At the r2SCAN level, a dangling bond on a Si atom bonded to three O atoms, near the interface of nitrided SiO₂ on Si₀.₇₅Ge₀.₂₅(110) strained to Si (6.1 Å into the amorphous SiO2 from interface 1, total charge 0, reaction: Si• + HF → Si-F + H) (remark: one path at one site in one model; the released atom ends up bonded, not free; not checked against measurements) shows an energy of the transition state relative to the neutral dangling bond alone and HF in the gas of 0.54 eV and an energy of the final state relative to the neutral dangling bond alone and HF in the gas of -2.06 eV.